Computed values

Formula, System, Method, Remark, Result
an isolated pair of neutral H and Ir atoms, "lowest electronic state found, relative to the separate atoms", scalar-relativistic ωB97M-V, "not checked against measurements; lacks spin-orbit coupling, which matters here", interaction energy (0.45 Å apart) 180.0 eV; interaction energy (0.5 Å apart) 131.1 eV; interaction energy (0.6 Å apart) 71.29 eV; interaction energy (0.7 Å apart) 39.42 eV; interaction energy (0.8 Å apart) 21.55 eV; interaction energy (0.9 Å apart) 11.13 eV
two-atom system of uncharged Zr and Hg in free space, "lowest electronic state found, relative to the separated-atom limit", scalar-relativistic r2SCAN, not checked against measurements, interaction energy (0.8 Å apart) 707.1 eV; interaction energy (0.9 Å apart) 430.5 eV; interaction energy (1 Å apart) 268.7 eV
an isolated pair of neutral In and Os atoms, "lowest electronic state found, relative to the separate atoms", scalar-relativistic MP2, "not checked against measurements; lacks spin-orbit coupling, which matters here", interaction energy (2.2 Å apart) -0.590 eV; interaction energy (2.4 Å apart) -1.630 eV
two-atom system of uncharged Cr and Bi in free space, "lowest electronic state found, relative to the separated-atom limit", scalar-relativistic ωB97M-V, "not checked against measurements; lacks spin-orbit coupling, which matters here", interaction energy (1.1 Å apart) 133.8 eV; interaction energy (1.2 Å apart) 89.89 eV; interaction energy (1.3 Å apart) 59.60 eV; interaction energy (1.4 Å apart) 39.77 eV; interaction energy (1.5 Å apart) 26.44 eV; interaction energy (1.6 Å apart) 17.26 eV